Computed values

Calculations on an O atom (bonded to 2 In and 1 Zn; 3.99 Å from the defect) at an O vacancy (charge +2; the missing O was bonded to 3 In and 1 Zn; nearest metals In at 2.2 Å, In at 2.4 Å, Zn at 2.5 Å, In at 2.5 Å and Zn at 3.1 Å) in amorphous InGaZnO4 with HSE06 on r²SCAN geometries (remark: such values missed their lab check; a learned potential made the glass) yield a nuclear quadrupole coupling constant C_Q of ¹⁷O of 4.50 MHz. Calculations on sulfur substituted for scandium at the symmetrical Σ11 (113)[1-10] tilt boundary in Al3Sc with the L1_2 structure (one solute atom per 1.11 nm²) with r2SCAN (remark: not checked against measurements; the solute relaxes over 1 Å off that site) yield a segregation energy at the most stable site, relative to a substitutional site in bulk Al3Sc (negative = favorable segregation) of -1.66 eV. Calculations on H2S adsorbed on bare Ir(111) (coverage 0.98 per nm², intact) with r²SCAN+rVV10 (remark: at best metastable, as a reacted form is lower in r2SCAN+rVV10) yield a net charge of the adsorbed species by Bader partitioning of 0.22 e and a work function shift upon adsorption of -0.80 eV. With r2SCAN, we obtain for In-site W next to an In-site vacancy (W_{In}–V_{In}) in bixbyite In2O3 (charge 0, on the In site with 6 O at 2.18 Å and the In site with 6 O at 2.13 to 2.23 Å, atom: In with 6 O at 2.09 to 2.45 Å, 3.4 Å from the defect) a ground-state Bader charge of In of 1.93 e and a Δq_Bader(In) relative to the pristine bulk of 0.00 e. With rev-vdW-DF2, we obtain for the reaction Al(N(CH3)2)2(CH3)* → Al(N(CH3)2)2* + CH3* on Al-terminated γ-TiAl(110) (remark: the saddle has no imaginary mode on a rigid slab) an Al-C bond length in the transition state (breaking bond) of 3.68 Å, a net atomic Bader charges summed over the adsorbate in the transition state of -1.63 e and a ΔZPE‡ (forward) of -0.06 eV. With r²SCAN+rVV10, we obtain for a surface Rh atom (bonded to 9 Rh, and to C and Si of the adsorbate; 0.2 Å above the adsorbate-free surface's top heavy atom; one of 2 alike) beside reacted SiMe3(NHSiMe3) (split into C4H13NSi2 (on Rh) and 2 × CH3 (on Rh)) on pristine Rh(111) (coverage 1.01 per nm²) (remark: other products may be lower) a d_min(Rh–Rh) of 2.63 Å, a max. Rh-Rh bond distance of 2.86 Å, an interatomic distance of the Rh-C bond (substrate to adsorbate) of 2.14 Å and an interatomic distance of the Rh-Si bond (substrate to adsorbate) of 2.27 Å. With scalar-relativistic Hartree-Fock, we obtain for an isolated neutral Zr–Ba atom pair (lowest electronic state found, relative to the separate atoms) (remark: not checked against measurements) an energy relative to the separated atoms at R = 0.35 Å of 8527.2 eV, an energy relative to the separated atoms at R = 0.4 Å of 5864.7 eV, an energy relative to the separated atoms at R = 0.45 Å of 4220.4 eV, an energy relative to the separated atoms at R = 0.5 Å of 3140.0 eV, an energy relative to the separated atoms at R = 0.6 Å of 1810.9 eV and an energy relative to the separated atoms at R = 0.7 Å of 1061.3 eV. With HSE06, we obtain for the C interstitial (C_{i}) in beta-Ga2O3 (net spin 1 μB at charge +3 and 0 μB at charge +2, in a metastable form at charge +3) (remark: one charge is never the lowest (negative U); the carrier changes its orbital on the way; one vibration describes it poorly; the host also self-traps holes; such barriers missed their lab check, and real ones can be far lower) a hole capture barrier Eb (classical, CCD, initial charge state q = +2) of 0.19 eV and a Marcus activation energy for hole capture by the defect in charge state +2 of 0.14 eV. Calculations on Ca vacancy in CaSi2 [R-3m] with r2SCAN (remark: not checked against measurements; a lower path may exist) yield a ΔVm (c axis) of 37.8 Å3, an effective attempt frequency from the Vineyard formula, c direction of 25 THz and a magnitude of the imaginary frequency at the saddle point along c of 5.4 THz. Calculations on B on Ge's site next to a vacancy of Ge in diamond-cubic Ge [Fd-3m] (at the measured lattice, charge 0, spin 1/2, about Cs symmetry, nucleus: Ge with 4 Ge at 2.44 to 2.47 Å, 4.11 Å from the atom with the most spin, mean of 2 alike) with r²SCAN on HSE06 geometries (remark: sensitive to the k-mesh; rough, as it's sensitive to the k-mesh; the isotropic part lacks core polarization) yield an a_iso(⁷³Ge) of -15.6 MHz and a b(⁷³Ge) (hyperfine tensor with A∥ = a + 2b) of -2.11 MHz. With r²SCAN-D4/SMD//B3LYP-D4, we obtain for the aqueous cleavage of the Si-O bond of Si(OH)3-OSi(OH)3 (a cluster model of SiO2) by H2O2 (keeping its O-O bond) (3 further explicit waters, etchant at 1 mol/L, associative path) (remark: this method missed its lab check) an activation free energy at 25 °C (largest rise from the reactants or any earlier minimum) of 68.7 kJ/mol and a log10 of the Eyring rate constant per bond (s⁻¹) at 25 °C and 1 M etchant of 0.8. With PBEsol, we obtain for randomly placed Al atoms on Zr sites in cubic N1 Zr1 [Fm-3m] (5.8 per 100 lattice sites, or 12% of the Zr sites) a crystal density of 7.07 g/cc and a relative volume difference from the pristine crystal with the same number of sites (uncertain by 0.5 percentage points or more) of -2.7 %. Calculations on rock-salt-structured MgO with Mg-site Be substitution (2 in 16 f.u.) (one quasi-random cell, (111) film at 0% biaxial strain, space group Cm, pseudocubic axes a ≤ b ≤ c) with LDA (remark: not checked against measurements) yield an a of 4.135 Å, a length of lattice vector b of 4.135 Å, a unit-cell edge length c of 4.144 Å, a V/f.u. of 17.71 Å3 and a largest departure of a unit-cell angle from 90° of 0.5 deg. With PBEsol on r²SCAN+rVV10 geometries, we obtain for a wurtzite-phase Al0.67Sc0.33N(0001) layer between two iridium (110) contacts held at the same potential (8 cation planes thick, ordered alloy with zigzag chains of the rarer cation, fcc Ir strained to fit the film, abrupt single-domain model) (remark: the same calculation in r2SCAN+rVV10 missed its lab check; includes any change in the interface's bonding) an n-type Schottky barrier for P away from the electrode relative to P toward it of 0.58 eV. Calculations on anatase TiO2 with 2 Ga for Ti and 2 Ta for Ti in 8 formula units (lowest arrangement found, stress-free, space group C2/m) with HSE06 on r²SCAN+rVV10 geometries (remark: not checked against measurements) yield a calculated band gap Eg of 3.90 eV. With LAK on r²SCAN geometries, we obtain for an In atom (neighbours O at 2.05, 2.09, 2.10 and 2.16 Å; nearest metal Ga at 3.17 Å; 2.1 Å from the defect) at an O vacancy (charge +2; the missing O was bonded to 2 In, 1 Ga and 1 Zn; nearest metals In at 2.1 Å, Ga at 2.2 Å, Zn at 2.5 Å, Zn at 3.6 Å and In at 3.6 Å) in amorphous indium gallium zinc oxide with an atomic ratio of In:Ga:Zn = 1:3:2 (remark: such values missed their lab check, which had only other elements; a learned potential made the glass) a QCC C_Q for In-115 of -168 MHz and a ηQ of 0.64. Calculations on interstitial N at the coincidence interface of tetragonal MoSi2(110) with bcc Ta(110) (one solute atom per 1.06 nm², matched at 3:7 surface cells, rotated by 24.7°, Ta strained by 1.4% and -3.1%) with RPBE (remark: not checked against measurements; an idealized interface, with no sites tried inside the Ta) yield a minimum segregation energy over all sites, referenced to an interstitial site in bulk MoSi2 (negative = attractive) of -4.84 eV. Calculations on interstitial Ni at the Lomer edge dislocation in Si [Fd-3m] (Burgers vector 1/2⟨110⟩, line along ⟨110⟩, glide plane (001), core structure: 5/7 ring, one defect per 15.4 Å of line) with HSE06 on r²SCAN geometries (remark: not checked against measurements; the crystal between the cell's cores is strongly sheared) yield a ground-state charge of the core-segregated defect with EF at the middle of the band gap of 0.00 e and a thermodynamically stable defect charge state in bulk, midgap Fermi level of 0.00 e. With r2SCAN, we obtain for interstitial hydrogen near the interface between SiO2 and Si(110) (1.5 Å into the Si from interface 1, bonded to 2 Si at charge +1, bonded to 1 Si at charge -1) (remark: one site in one model; its depth differs with its charge; the same calculation in HSE06 missed its lab check) a defect effective U parameter centered on charge state 0 of -0.41 eV. Calculations on the reaction Si-N + NH3 → Si-NH2 + H-N of one molecule with one Si-N bond in a-SiN:H with 20 at.% H (Si44N62H26 model) (at one 1.71 Å bond picked as typical, with the attacked Si bonded to 4 N, and the leaving N to 3 Si at angles of 111° and 131° to the bond) with rev-vdW-DF2 on r²SCAN+rVV10 geometries (remark: the same calculation in r2SCAN+rVV10 missed its lab check on reaction energies; the glass is a bond-switching model; other bonds change too; the attacked bond doesn't fully break) yield an energy of the product minus that of the free molecule plus the empty glass of 2.26 eV. Calculations on gaseous PbBr3 with PBE0-D3(BJ) yield a R(Pb-Br), central atom-ligand of 2.597 Å, an IAO charge on the central Pb of 0.78 e and a QTAIM charge on the central Pb of 1.19 e. Calculations on gaseous CH3CCl3 (name: 1,1,1-trichloroethane) with CCSD(T)//ωB97X-D3(BJ) yield a vertical ionisation energy (VIE) of 11.24 eV. With r²SCAN+rVV10, we obtain for MoCl5 adsorbed on a full inhibitor layer of (dimethylamino)trimethylsilane (bound by SiMe3(NMe2) + H* → SiC3H9* + C2H7N; 3.9 per nm²), less one molecule per cell, on amorphous Ta2O5 surface with an OH density of 4.7 nm⁻² (1.27 nm² cell) (remark: not checked against measurements; one patch of a glass that a learned potential made; the slab has a lower form) an energy change on adsorption of the intact molecule (negative if bound) of -0.52 eV. With rev-vdW-DF2//r²SCAN+rVV10, we obtain for the etch reaction 1/2 Cr2O3(s) + 3 Hacac(g) → Cr(acac)3(g) + 1.5 H2O(g) of bulk Cr2O3 [R-3c] (remark: only r2SCAN+rVV10 has a lab check's verdict) a ΔE_overall per atom removed of -0.31 eV.